We ran WC on Ga3InP3Sb (No. 38) (remark: doubtful: the gap is so narrow that the bands may be inverted) and found that its m_e* is 0.06 m_e.